DFT results

ScMnSi [P4/nmm], (100) surface, 9.4 Å film; HSE06 (remark: doubtful: it includes the strain energy of another functional's geometry); γ_surf: 1.69 J/m2
Rh3Sn [I4/mmm, tetragonal], (1 0 0) facet, 5.9 Å thick; r2SCAN; γ_surf: 1.82 J/m2
TiPd [P21/m], (010) surface, 11.3 Å film; EAM (force field) (remark: doubtful); γ_surf: 1.39 J/m2
Pd3Se2 [Cmcm], (100) surface, 3.6 Å film; HISS (remark: doubtful: it includes the strain energy of another functional's geometry); γ_surf: 0.10 J/m2
TiRuSi [Pnma, orthorhombic], (0 1 0) facet, 3.9 Å thick; r2SCAN+D3(BJ)+SOC (remark: doubtful: it includes the strain energy of another functional's geometry); γ_surf: 2.57 J/m2
Ni3Cu2 [R-3m], (10-11) surface, 6.4 Å film; r2SCAN (remark: doubtful); γ_surf: 2.21 J/m2
Hf2Nb2C3 [C2/m, monoclinic], (0 0 1) facet, 5.3 Å thick; r2SCAN+SOC (remark: doubtful: it includes the strain energy of another functional's geometry); γ_surf: 2.46 J/m2
magnesium sesquicarbide [Pnnm, orthorhombic], (0 0 1) facet, 7.4 Å thick; HISS (remark: doubtful: it includes the strain energy of another functional's geometry); γ_surf: 1.11 J/m2
Rb2PdH4 [I4/mmm, tetragonal], (1 0 0) facet, 9.0 Å thick; HSE06; γ_surf: 0.22 J/m2
MoIr4Cu3Al4 [C2], (100) surface, 12.2 Å film; PBEsol; γ_surf: 2.39 J/m2
ZrGa2Al3 [C2/c], (001) surface, 3.9 Å film; r2SCAN+SOC; γ_surf: 1.07 J/m2
AuInBi [P63mc], (11-20) surface, 9.0 Å film; HSE12s (remark: doubtful: it includes the strain energy of another functional's geometry); γ_surf: 0.29 J/m2